Simulation summary

A two-dimensional crystal of monoclinic NbMo$_{2}$S$_{2}$Se$_{4}$ (Cm) (1 layer) was studied in HSE06+D3(BJ), where its D(E) averaged from about 0.2 eV below to about 0.2 eV above E$_{F}$ equals 0.352 states/eV per atom.
Within hybrid DFT (HSE06), monoclinic MnPd$_{10}$(100) surface (C2/m) (13.4 Å film) is found to have a D(E) averaged from about 0.2 eV below to about 0.2 eV above E$_{F}$ of 0.455 states/eV per atom, a degree of spin polarisation around E$_{F}$ of -62.19 % and a maximum spin magnetic moment on a single atom of 4.408 Bohr magnetons.
orthorhombic ordered Hf$_{0.5}$Ti$_{0.5}$Si$_{2}$(110) surface (F222) (8.4 Å film) was studied in DFT (LDA), where its D(E) averaged from about 0.2 eV below to about 0.2 eV above E$_{F}$ equals 0.612 states/eV per atom.
Within v2-sregTM, the (010) surface of MgIrP (P21/c) (10.3 Å film) is found to have a D(E) averaged from about 0.2 eV below to about 0.2 eV above E$_{F}$ of 0.366 states/eV per atom.
rhombohedral Cu$_{4}$GaTe$_{5}$ (R3m) was studied in r2SCAN+SOC, where its D(E) averaged from about 0.2 eV below to about 0.2 eV above E$_{F}$ equals 0.535 states/eV per atom.
monoclinic Y$_{2}$IrGe(010) surface (P2$_{1}$/m) (8.2 Å film) was studied in optPBE-vdW, where its D(E) averaged from about 0.2 eV below to about 0.2 eV above E$_{F}$ equals 0.821 states/eV per atom.
Within hybrid DFT (HSE06), rhombohedral Ti$_{4}$C$_{3}$O (R$\bar{3}$m) is found to have a D(E) averaged from about 0.2 eV below to about 0.2 eV above E$_{F}$ of 0.313 states/eV per atom.
RuI3 (P-31m) was studied in r2SCAN+D3(BJ), where its D(E) averaged from about 0.2 eV below to about 0.2 eV above E$_{F}$ equals 0.812 states/eV per atom, its degree of spin polarisation around E$_{F}$ equals -75.77 % and its maximum spin magnetic moment on a single atom equals 0.638 Bohr magnetons.
Within hybrid DFT (HSE06), YAg2In (Fm-3m) is found to have a D(E) averaged from about 0.2 eV below to about 0.2 eV above E$_{F}$ of 0.280 states/eV per atom and an average v$_{F}$ of 8.443 10⁵ m/s.
Within DFT (PBEsol), the (11-20) surface of BaPdZnAl (R3m) (8.7 Å film) (remark: doubtful) is found to have a D(E) averaged from about 0.2 eV below to about 0.2 eV above E$_{F}$ of 0.784 states/eV per atom.
Within SCAN+rVV10, a slab cut parallel to the (100) plane of SrMgAg (about 9 Å thick (on the ordered crystal's own axes), with Hg for the outermost Ag) (remark: doubtful) is found to have a D(E) averaged from about 0.2 eV below to about 0.2 eV above E$_{F}$ of 0.772 states/eV per atom.
hexagonal TiMoAlC(11$\bar{2}$0) surface (P6$_{3}$mc) (7.5 Å film) was studied in DFT (PBEsol), where its D(E) averaged from about 0.2 eV below to about 0.2 eV above E$_{F}$ equals 0.598 states/eV per atom.
The (10-10) surface of La2RuCo3 (P63/mmc) (13.3 Å film) was studied in DFT (PBEsol), where its D(E) averaged from about 0.2 eV below to about 0.2 eV above E$_{F}$ equals 1.186 states/eV per atom, its degree of spin polarisation around E$_{F}$ equals -14.24 % and its maximum spin magnetic moment on a single atom equals 1.219 Bohr magnetons.
Within optPBE-vdW, tetragonal Hf$_{2}$Nb$_{2}$Zn(110) surface (I4/mmm) (7.0 Å film) is found to have a D(E) averaged from about 0.2 eV below to about 0.2 eV above E$_{F}$ of 1.152 states/eV per atom.
tetragonal CoPd$_{4}$Al$_{5}$(110) surface (P4/mmm) (8.5 Å film) was studied in HISS, where its D(E) averaged from about 0.2 eV below to about 0.2 eV above E$_{F}$ equals 0.262 states/eV per atom, its degree of spin polarisation around E$_{F}$ equals -5.33 % and its maximum spin magnetic moment on a single atom equals 1.756 Bohr magnetons.
Within DFT (LDA), a slab cut parallel to the (0001) plane of MgGa$_{2}$ (about 10 Å thick, with In for the outermost Ga) (remark: doubtful) is found to have a D(E) averaged from about 0.2 eV below to about 0.2 eV above E$_{F}$ of 0.473 states/eV per atom.
tetragonal ZrNb$_{4}$Mn$_{5}$(110) surface (P4/mmm) (8.6 Å film) was studied in MS-PBEl, where its D(E) averaged from about 0.2 eV below to about 0.2 eV above E$_{F}$ equals 0.741 states/eV per atom, its degree of spin polarisation around E$_{F}$ equals -31.40 % and its maximum spin magnetic moment on a single atom equals 2.612 Bohr magnetons.
Within DFT (PBEsol), orthorhombic Mn$_{5}$Al (Cmmm) is found to have a D(E) averaged from about 0.2 eV below to about 0.2 eV above E$_{F}$ of 1.097 states/eV per atom, a degree of spin polarisation around E$_{F}$ of 48.89 %, a G$_{Hill}$ of 98.06 GPa, a Young's modulus (Voigt–Reuss–Hill average) of 254.9 GPa, a maximum spin magnetic moment on a single atom of 2.507 Bohr magnetons and a Poisson's ratio (Hill) of 0.300.
Within DFT (LDA), orthorhombic CaNiAl(010) surface (Pbcm) (11.2 Å film) is found to have a D(E) averaged from about 0.2 eV below to about 0.2 eV above E$_{F}$ of 0.575 states/eV per atom.
orthorhombic Hf$_{2}$CrN$_{3}$ (Immm) was studied in PBEsol+SOC, where its D(E) averaged from about 0.2 eV below to about 0.2 eV above E$_{F}$ equals 0.295 states/eV per atom, its maximum spin magnetic moment on a single atom equals 2.423 Bohr magnetons and its largest orbital moment magnitude on any atom equals 0.024 Bohr magnetons.
A slab cut parallel to the (010) plane of NiCu$_{2}$Al$_{2}$ (about 7 Å thick ({001} on the underlying tetragonal axes), with Sn for the outermost Al) was studied in SG4 (remark: doubtful), where its D(E) averaged from about 0.2 eV below to about 0.2 eV above E$_{F}$ equals 0.449 states/eV per atom.
Within DFT (r2SCAN), tetragonal Ir$_{3}$Rh(100) surface (I4/mmm) (3.8 Å film) is found to have a D(E) averaged from about 0.2 eV below to about 0.2 eV above E$_{F}$ of 1.860 states/eV per atom.
A slab cut parallel to the (110) plane of Ti$_{3}$W$_{2}$Zn (about 9 Å thick, with Zr for the outermost Ti) was studied in HSEsol, where its D(E) averaged from about 0.2 eV below to about 0.2 eV above E$_{F}$ equals 0.736 states/eV per atom.
A slab cut parallel to the (11$\bar{2}$0) plane of ordered Hf$_{0.75}$Ti$_{0.25}$P (about 7 Å thick) was studied in DFT (PBEsol), where its D(E) averaged from about 0.2 eV below to about 0.2 eV above E$_{F}$ equals 0.603 states/eV per atom.
cubic PdCuAl$_{2}$ (Fm$\bar{3}$m) was studied in r2SCAN+SOC, where its D(E) averaged from about 0.2 eV below to about 0.2 eV above E$_{F}$ equals 0.197 states/eV per atom and its average v$_{F}$ equals 12.34 10⁵ m/s.
Within DFT (PBEsol), tetragonal MnNi$_{2}$Zn (I4/mmm) is found to have a D(E) averaged from about 0.2 eV below to about 0.2 eV above E$_{F}$ of 0.488 states/eV per atom, an average v$_{F}$ of 4.434 10⁵ m/s, a degree of spin polarisation around E$_{F}$ of 6.22 %, a G$_{Hill}$ of 72.04 GPa, a Young's modulus (Voigt–Reuss–Hill average) of 189.9 GPa and an elastic constant C$_{11}$ of 244.8 GPa.
orthorhombic ScZr$_{7}$(100) surface (Immm) (7.8 Å film) was studied in N12, where its D(E) averaged from about 0.2 eV below to about 0.2 eV above E$_{F}$ equals 1.414 states/eV per atom.
Within MVS, tetragonal TaRh(101) surface (P4/mmm) (9.1 Å film) (remark: doubtful: the cells may differ in a second way, such as a distortion that only some of them made, so their differences needn't come from the stated change) is found to have a D(E) averaged from about 0.2 eV below to about 0.2 eV above E$_{F}$ of 0.824 states/eV per atom.
Within vdW-DF2, monoclinic ordered Ba$_{0.5}$Sr$_{1.5}$Cu(110) surface (C2/m) (4.2 Å film) is found to have a D(E) averaged from about 0.2 eV below to about 0.2 eV above E$_{F}$ of 0.817 states/eV per atom.
tetragonal BaAg$_{2}$GaGe(100) surface (P4/nmm) (9.1 Å film) was studied in r2SCAN+SOC, where its D(E) averaged from about 0.2 eV below to about 0.2 eV above E$_{F}$ equals 0.597 states/eV per atom.
Within DFT (r2SCAN), the (110) surface of WMo2Co2 (I4mm) (4.4 Å film) is found to have a D(E) averaged from about 0.2 eV below to about 0.2 eV above E$_{F}$ of 1.074 states/eV per atom, a degree of spin polarisation around E$_{F}$ of -26.27 % and a maximum spin magnetic moment on a single atom of 1.151 Bohr magnetons.
cubic TiMnFeCo (F$\bar{4}$3m) was studied in DFT (PBEsol), where its D(E) averaged from about 0.2 eV below to about 0.2 eV above E$_{F}$ equals 0.645 states/eV per atom, its average v$_{F}$ equals 1.715 10⁵ m/s, its degree of spin polarisation around E$_{F}$ equals 69.89 %, its G$_{Hill}$ equals 92.96 GPa, its Young's modulus (Voigt–Reuss–Hill average) equals 243.0 GPa and its elastic constant C$_{11}$ equals 306.0 GPa.